{"formula": "MoTi3Si4", "sg": "#6", "case": "(001) biaxial strain, ε = -4.5%", "xc": "r²SCAN", "D(E) averaged from about 0.2 eV below to about 0.2 eV above EF [states/eV per atom]": 0.544, "ΔE vs. the undeformed cell [meV atom⁻¹]": 60.47, "average of the two in-plane principal stresses (tension taken as positive) [GPa]": -14.37}
{"formula": "Mn2HfAs2", "sg": "#139", "case": "ε_biax = +1% in the (110) plane, all other strains zero", "xc": "PBEsol+DMFT", "largest persistent d-electron local moment in the paramagnet [μ_B]": 0.485, "max. d-shell μ_inst [μ_B]": 1.964, "quasiparticle mass enhancement": 1.512}
{"formula": "InAgSe2", "sg": "#84", "xc": "GGA-PBEsol", "remark": "doubtful: it relaxed to a cell whose proportions differ from the given one's by over 8%", "elastic stiffness coefficient c44 [GPa]": 0.08}
{"formula": "Sn4HfS4Se6", "sg": "#156", "case": "(0001) biaxial strain, ε = -1%", "xc": "evGW@r2SCAN", "calculated E_gap [eV]": 1.3}